Calculated properties

## niobium nitride Nb₄N₅ in I4/m, tetragonal, (100) slab, d_slab = 3.4 Å
DFT-PBEsol results
surface energy: 1.97 J m⁻²

## rubidium cadmium chloride Rb₃Cd₂Cl₇ in I4/mmm, tetragonal
HISS+SOC results
m_e*: 0.44 m₀

## Sc-Pd-Ag compound Sc₄Pd₂Ag in R3̄m, rhombohedral, (0001) slab, d_slab = 7.4 Å
DFT-HSE06 results
calculated bandgap energy: 0.00 eV

## SrYCuSeTe₂ in Cmcm, orthorhombic
PET-OMat-S+D3(BJ) (machine-learned potential) results
volume per atom: 26.3 Å^3/atom

## Hg₅Se₂Te₃ in I4̄m2, tetragonal
DFT-PBEsol results
volume per atom: 32.4 Å^3/atom

## iron boride Fe₃B₄ in Immm, orthorhombic, (010) slab, d_slab = 5.9 Å
GAM results
average DOS within approximately ±0.2 eV of the Fermi level: 0.574 states/eV per atom
spin polarization P close to the Fermi level: -49.40 %
largest local spin magnetic moment μ_spin: 1.846 μ_B

## Ge3N4 in I41/amd, Ru substituting for Ge (6-fold site), 1 in 12
DFT-r2SCAN results
lattice parameter a: 5.833 Å
lattice parameter c: 8.244 Å
average nearest-neighbor distance at the 6-coordinate dopant site: 2.040 Å
change in average atomic volume: 1.181 %

## CuBiS2 in Fdd2
DFT-HSE06 results
lattice parameter a: 7.654 Å
cell length b: 9.870 Å
lattice parameter c: 9.439 Å
mass density: 6.272 g/cm³
average nearest-neighbor distance: 2.383 Å
minimum nearest-neighbour distance: 2.313 Å
experiment: CuBiS2 (emplectite, Pnma): density 6.38 g/cm³

## Rh-Pt-In compound RhPt₃In in Cmcm, orthorhombic, (001) slab, d_slab = 3.9 Å
HSE12 results
calculated bandgap energy: 0.00 eV

## B6PAs3Sb2 in P3m1, Se substituting for As (site 1 of 3), 1 in 12
PET-OMat-S (machine-learned potential) results
ΔE_sub: 1.26 eV

## barium manganese iron phosphide BaMnFeP₂ in I4̄m2, tetragonal, (100) slab, d_slab = 7.6 Å
DFT-HSE06 results
remark: doubtful: it includes the strain energy of another functional's geometry
surface energy: 1.00 J m⁻²

## 3R-silver indium oxide, Rh substituting for Ag (RhAg), 1/7 substitution
DFT-r2SCAN results
total spin magnetic moment of the cell: 2 μ_B

## Ga8Te3SeS4 in P1, neutral Te interstitial, 32-atom cell, from the pure elements
PET-OMat-S+D3(BJ) (machine-learned potential) results
E_form: 1.92 eV

## Pt-Cu-Zn compound Pt₂CuZn in R3̄m, rhombohedral, (112̄0) slab, d_slab = 8.3 Å
v2-sregTM results
work function φ: 4.82 eV

## NiCo2Ge2 in Pmma, Au substituting for Co (10-fold site), 1 in 12
WC results
remark: doubtful: it includes the strain energy of another functional's geometry
ΔE_sub: 1.61 eV

## rubidium lithium cadmium fluoride Rb₂LiCdF₆ in Fm3̄m, cubic
DFT (LDA) results
remark: doubtful: the average over energy may be far from the value at the Fermi level itself, and can even change the other way
average DOS within approximately ±0.4 eV of the Fermi level: 0.561 states/eV per atom

## zirconium copper aluminum germanide Zr₃CuAl₃Ge₂ in P6̄2m, hexagonal
DFT-r2SCAN results
average DOS within approximately ±0.4 eV of the Fermi level: 0.332 states/eV per atom

## copper nickel oxide Cu₂NiO₃ in Pmmn, orthorhombic, (100) slab, d_slab = 7.9 Å
DFT-PBEsol results
remark: not the ground state; doubtful
surface energy: 0.70 J m⁻²

## Ru-Pt-Ni compound Ru₂PtNi in R3m, rhombohedral
DFT-r2SCAN results
lattice parameter a: 2.684 Å
lattice parameter c: 25.79 Å
mass density: 14.11 g/cm³
average nearest-neighbor distance: 2.598 Å
minimum nearest-neighbour distance: 2.584 Å

## titanium vanadium nitride TiV₂N in P4/nmm, tetragonal
DFT-r2SCAN results
volume per atom: 11.7 Å^3/atom

## scandium zirconium tantalum oxide ScZrTaO₆ in P4₂nm, tetragonal, (100) slab, d_slab = 9.6 Å
DFT-r2SCAN results
surface energy: 1.28 J m⁻²

## Ti-Rh compound TiRh₈, (110) slab, around 11 Å thick, {100} surface in the parent cubic setting, substitutional Pt on the outermost Rh sites
DFT-PBEsol results
average nearest-neighbor distance: 2.640 Å
geometric thickness (center to center of the outermost atoms): 9.463 Å
distance from a substituent to the closest unsubstituted atom of the slab: 2.654 Å

## lithium tetrahydridoborate phase III, neutral interstitial Cu atom (Cuᵢ), simulation box of 48 atoms
DFT (LDA) results
remark: doubtful
total spin magnetic moment of the cell: 0.924 μ_B

## Hf-Pd-Cu compound HfPd₅Cu₂ in I4/mmm, tetragonal, (100) slab, d_slab = 10.0 Å
N12 results
work function φ: 4.21 eV

## titanium indium sulfide Ti₂InS in R3m, rhombohedral
DFT-PBEsol results
enthalpy of formation: -0.90 eV/atom

## Pb4SnTe5 in Immm, (100) surface, 6.8 Å film
DFT-r2SCAN results
average nearest-neighbor distance: 3.161 Å
z_max − z_min of the slab's atomic positions: 4.558 Å
minimum nearest-neighbour distance: 3.074 Å

## rock-salt TiN in Fm-3m, Pd substituting for Ti, 1 in 27
DFT-r2SCAN results
lattice parameter a: 4.247 Å
average nearest-neighbor distance at the 6-coordinate dopant site: 2.311 Å
change in average atomic volume: 1.043 %

## V-Ru compound VRu₃ in P6₃/mmc, hexagonal
DFT-PBEsol results
average DOS within approximately ±0.2 eV of the Fermi level: 1.355 states/eV per atom

## barium calcium sulfide BaCaS₂ in P6₃/mmc, hexagonal, (112̄0) slab, d_slab = 8.3 Å
DFT-HSE06 results
average nearest-neighbor distance: 2.802 Å
z_max − z_min of the slab's atomic positions: 6.646 Å
minimum nearest-neighbour distance: 2.704 Å

## Mg-Ti-Ir compound Mg₅TiIr₆, (001) slab, around 13 Å thick, {110} surface in the parent cubic setting, substitutional Zn on the outermost Mg sites
SOGGA results
calculated bandgap energy: 0.00 eV

## Zr₄S₇Se in Cm, monoclinic, two-dimensional (2D) nanosheet, 1-layer
HSE06+D3 results
energy of cleavage: 0.23 J m⁻²

## AgAsS(001) surface in Pnma, orthorhombic, d_slab = 11.8 Å
DFT (LDA) results
work function φ: 4.95 eV